First-principles data

- rhombohedral Cs3PdCl (space group No. 161): r2SCAN+rVV10 cell volume per atom 48.8 Å^3/atom
- NbSiS (space group P4/nmm): r2SCAN+rVV10 cell volume per atom 16.8 Å^3/atom